First-principles data

According to r²SCAN, Pt$_{2}$NiS$_{4}$ in Fd$\bar{3}$m has a mean Bader charge on nickel atoms of 0.49 e, a mean Bader charge on platinum atoms of 0.51 e and a mean Bader charge on sulfur atoms of -0.38 e.

At the r²SCAN level, Li$_{2}$BeSiO$_{4}$ (lithium beryllium silicate) in C222$_{1}$ shows a mean Bader charge on lithium atoms of 0.90 e, a mean Bader charge on beryllium atoms of 1.77 e, a mean Bader charge on silicon atoms of 3.31 e and a mean Bader charge on oxygen atoms of -1.72 e.

According to r2SCAN+rVV10, monoclinic K1 Rb3 Te6 U2 in C2/m has a mean Bader charge on rubidium atoms of 0.78 e, a mean Bader charge on potassium atoms of 0.78 e, a mean Bader charge on uranium atoms of 1.81 e and a mean Bader charge on tellurium atoms of -1.12 e.

According to r²SCAN, YCo4In in F-43m has a mean Bader charge on yttrium atoms of 1.54 e, a mean Bader charge on cobalt atoms of -0.40 e and a mean Bader charge on indium atoms of 0.04 e.

According to r²SCAN, Al$_{6}$Cu$_{5}$Ir in Immm has a mean Bader charge on iridium atoms of -3.72 e, a mean Bader charge on copper atoms of -1.33 e and a mean Bader charge on aluminum atoms of 1.73 e.

At the r²SCAN level, Mg$_{3}$Ba$_{4}$ in I4/mmm shows a mean Bader charge on barium atoms of 0.66 e and a mean Bader charge on magnesium atoms of -0.88 e.

According to r²SCAN, rock-salt zirconium(IV) carbide in Fm$\bar{3}$m has a mean Bader charge on zirconium atoms of 2.00 e and a mean Bader charge on carbon atoms of -2.00 e.

According to r²SCAN, LaGe$_{3}$ in Cmcm has a mean Bader charge on lanthanum atoms of 1.44 e and a mean Bader charge on germanium atoms of -0.48 e.

According to r²SCAN, Pt$_{3}$Ni$_{3}$Nb$_{2}$ in R32 has a mean Bader charge on niobium atoms of 1.48 e, a mean Bader charge on nickel atoms of -0.16 e and a mean Bader charge on platinum atoms of -0.83 e.

At the r²SCAN level, Zn$_{2}$Ba$_{5}$ in C2/c shows a mean Bader charge on barium atoms of 0.76 e and a mean Bader charge on zinc atoms of -1.80 e.

According to r2SCAN+rVV10, K$_{2}$Ge$_{3}$Te$_{5}$ in C2/m has a mean Bader charge on potassium atoms of 0.80 e, a mean Bader charge on germanium atoms of 0.43 e and a mean Bader charge on tellurium atoms of -0.58 e.

According to r²SCAN, BaCu2GaGe in P4/nmm has a mean Bader charge on barium atoms of 1.22 e, a mean Bader charge on copper atoms of -0.29 e, a mean Bader charge on gallium atoms of -0.09 e and a mean Bader charge on germanium atoms of -0.55 e.

At the r²SCAN level, GaZnFe$_{2}$ in P4/mmm shows a mean Bader charge on iron atoms of 0.11 e, a mean Bader charge on zinc atoms of -0.08 e and a mean Bader charge on gallium atoms of -0.13 e.

According to r²SCAN, PdSi$_{2}$ in Cmce has a mean Bader charge on palladium atoms of -0.92 e and a mean Bader charge on silicon atoms of 0.46 e.

According to r²SCAN, K2SrCeO4 in P2/m has a mean Bader charge on potassium atoms of 0.81 e, a mean Bader charge on strontium atoms of 1.55 e, a mean Bader charge on cerium atoms of 2.26 e and a mean Bader charge on oxygen atoms of -1.36 e.

At the r²SCAN level, GaSrGe in Imm2 shows a mean Bader charge on strontium atoms of 1.35 e, a mean Bader charge on gallium atoms of -0.34 e and a mean Bader charge on germanium atoms of -1.01 e.